{"compound": "orthorhombic Cs2K4I5Br", "space_group": "Amm2, #38", "system": "+3.6% shear deformation between [001] and [010]", "method": "DFT-HSE06", "mean NN distance [Å]": 3.510, "shortest K–neighbor distance in the first coordination shell [Å]": 3.300, "maximum first-shell bond length around potassium [Å]": 3.964}
{"compound": "rhombohedral Nb3Ru4In", "space_group": "R-3m, #166", "system": "(0001) biaxial strain, ε∥ = +1.5%, ε⊥ = 0", "method": "DFT-r2SCAN", "mean NN distance [Å]": 2.683, "shortest Nb–neighbor distance in the first coordination shell [Å]": 2.644, "maximum first-shell bond length around niobium [Å]": 3.215}
{"compound": "tetragonal Rb2VBr5", "space_group": "I4mm, #107", "system": "-2.4% strain along the [001] axis, no transverse cell relaxation", "method": "DFT-r2SCAN", "mean NN distance [Å]": 2.745, "shortest V–neighbor distance in the first coordination shell [Å]": 2.339, "maximum first-shell bond length around vanadium [Å]": 2.516}
{"compound": "trigonal TiCo2Si6", "space_group": "P-3m1, #164", "system": "(11-20) biaxial strain, ε∥ = -3%, ε⊥ = 0", "method": "DFT-r2SCAN", "mean NN distance [Å]": 2.258, "shortest Ti–neighbor distance in the first coordination shell [Å]": 2.538, "maximum first-shell bond length around titanium [Å]": 2.769}
{"compound": "tetragonal yttrium tantalate", "space_group": "P-4m2, #115", "system": "constrained to the BiTaO4 lattice", "method": "DFT-r2SCAN", "mean NN distance [Å]": 2.090, "mean distance between the yttrium site and the 4 closest atoms [Å]": 2.188}
{"compound": "orthorhombic RuPd3Ir2Si3", "space_group": "Amm2, #38", "system": "constrained to the RuPd3Ni2Si3 lattice", "method": "DFT-r2SCAN", "mean NN distance [Å]": 2.355, "mean distance between the iridium site and the 12 closest atoms [Å]": 2.646}
{"compound": "rhombohedral CsNa2P", "space_group": "R-3m, #166", "system": "constrained to the CsNa2As lattice", "method": "DFT-PBEsol", "mean NN distance [Å]": 3.110, "mean distance between the phosphorus site and the 6 closest atoms [Å]": 2.958}
{"compound": "hexagonal LuVN2", "space_group": "P63/mmc, #194", "system": "constrained to the LuNbN2 lattice", "method": "DFT-r2SCAN", "mean NN distance [Å]": 2.243, "mean distance between the vanadium site and the 6 closest atoms [Å]": 2.213}
{"compound": "yttrium iodide", "system": "nanosheet", "method": "DFT-PBEsol", "mean NN distance [Å]": 3.077, "thickness between the outermost atoms [Å]": 4.689, "unit-cell edge length a [Å]": 4.117, "lattice parameter b [Å]": 9.723, "mean distance between the yttrium site and the 8 closest atoms [Å]": 3.157}
{"compound": "Sc2Co3Ir3B4", "space_group": "P6/mmm", "system": "+1.12% shear strain between [1-100] and [0001]", "method": "DFT-r2SCAN", "mean NN distance [Å]": 2.204, "shortest B–neighbor distance in the first coordination shell [Å]": 2.016, "maximum first-shell bond length around boron [Å]": 2.199}
{"compound": "tetragonal AuAl3In2Se8", "space_group": "P-4, #81", "system": "constrained to the AgAl3In2Se8 lattice", "method": "DFT-HSE06", "mean NN distance [Å]": 2.430, "mean distance between the gold site and the 4 closest atoms [Å]": 2.635}
{"compound": "orthorhombic VFe2Pd6", "space_group": "Fmmm, #69", "system": "-3% strain along the [001] axis, no transverse cell relaxation", "method": "DFT-PBEsol", "remark": "doubtful", "mean NN distance [Å]": 2.569, "shortest Pd–neighbor distance in the first coordination shell [Å]": 2.567, "maximum first-shell bond length around palladium [Å]": 2.811}